| Formula | Space group | Case | Method | Result | observed |
|---|---|---|---|---|---|
| Ba1 Ir1 | R-3m, no. 166 | external pressure of 2 GPa | r2SCAN | lattice constant a 4.349 Å; mean distance to the nearest neighbour 2.898 Å; shortest distance from Ir to its first shell of neighbours 2.511 Å; longest distance from Ir to its first shell of neighbours 2.511 Å; change in volume -8.975 % | - |
| ZnAl2Se4 | P-42m | +1.5% uniaxial strain along [110] | r2SCAN | lattice constant a 5.493 Å; lattice constant c 5.595 Å; density 4.282 g/cm³; mean distance to the nearest neighbour 2.421 Å; shortest distance from Zn to its first shell of neighbours 2.461 Å; longest distance from Zn to its first shell of neighbours 2.464 Å | unstrained ZnAl2Se4 (chalcopyrite type, I-4): density 4.37 g/cm³ |
| La3CuGa2 | P4/mmm | - | r2SCAN | lattice constant a 3.663 Å; lattice constant c 11.63 Å; density 6.595 g/cm³; mean distance to the nearest neighbour 3.216 Å; mean distance from Cu to its 8 nearest neighbours 3.180 Å | - |
| Al2 Zr1 | P6/mmm, no. 191 | -4.5% axial strain in the [1-100] direction | r2SCAN | lattice constant a 4.270 Å; lattice constant c 3.248 Å; density 4.578 g/cm³; mean distance to the nearest neighbour 2.612 Å; shortest distance from Zr to its first shell of neighbours 2.908 Å; longest distance from Zr to its first shell of neighbours 3.248 Å | unstrained Al2 Zr1 (P63/mmc): density 4.561 g/cm³ (X-ray density) |